Formula  Space group  Functional  Density [g/cm³]  Energy above competing phases [meV/atom]  Cohesive energy [eV/atom]  States at Fermi level [per eV per atom]
CuIr3SiS7  P63  DFT (r2SCAN)  7.43  249  4.53  0.08